First-principles data

DFT (PBE) predicts that Fe2Ni intermetallic (I4/mmm, #139) (relaxed from Fmmm) (remark: doubtful) has a spin polarisation near the Fermi level of -52.43 %.

r2SCAN meta-GGA gives fcc Co (remark: doubtful) a spin polarisation near the Fermi level of -60.65 %.

DFT (PBE) predicts that the zirconium niobium titanium oxide ZrNbTi2O8 (C222, #21) (+2.4% equibiaxial strain in (010), other strain components zero) (remark: doubtful) has a spin polarisation near the Fermi level of 48.82 %, a maximum site-projected spin moment of 0.291 Bohr magnetons and an energy relative to the unstrained structure of 17.78 meV per atom.

DFT (PBEsol) predicts that the chromium phosphide CrP (Fm-3m, #225) has a spin polarisation near the Fermi level of 40.67 %, a maximum site-projected spin moment of 2.439 Bohr magnetons and an energy per atom referenced to the Pnma structure of 478.0 meV per atom.

r2SCAN meta-GGA predicts that In2CeAs2 (P-3m1) has a spin polarisation near the Fermi level of 74.41 % and a maximum site-projected spin moment of 1.159 Bohr magnetons.

r2SCAN meta-GGA predicts that NiIn intermetallic (P3m1, #156) (fixed AgIn cell) has a spin polarisation near the Fermi level of -51.91 % and a maximum site-projected spin moment of 0.531 Bohr magnetons.

LAK gives the samarium zinc vanadium oxide Sm2ZnVO6 (P4/mmm, #123) a spin polarisation near the Fermi level of 86.25 % and a maximum site-projected spin moment of 5.102 Bohr magnetons.

DFT (PBEsol) predicts that the lead titanium molybdenum oxide Pb2TiMoO6 (Fm-3m, #225) (fixed Ba2TiMoO6 cell) (remark: doubtful) has a spin polarisation near the Fermi level of 12.94 % and a maximum site-projected spin moment of 0.302 Bohr magnetons.

DFT (PBE) predicts that RuZrCrN3 (I4mm) (on the lattice of HfZrCrN3) has a spin polarisation near the Fermi level of 26.04 %.

DFT (PBEsol) gives the strontium titanium ruthenium oxide Sr2TiRuO6 (P4/mmm, #123) (-2.25% equibiaxial strain in (001), other strain components zero) (remark: doubtful) a spin polarisation near the Fermi level of 15.98 % and a maximum site-projected spin moment of 0.256 Bohr magnetons.

SCAN gives ReS2Se2W (P-6m2, #187) (at 2 GPa) a spin polarisation near the Fermi level of 53.07 % and a maximum site-projected spin moment of 0.537 Bohr magnetons.

DFT (PBEsol) predicts that lithium niobate-type FeO3Ti (fixed ScFeO3 cell) (remark: doubtful) has a spin polarisation near the Fermi level of -99.96 % and a maximum site-projected spin moment of 3.578 Bohr magnetons. Experimentally, unstrained FeO3Ti (ilmenite, R-3) has an ordered moment of 4 μB (for Fe).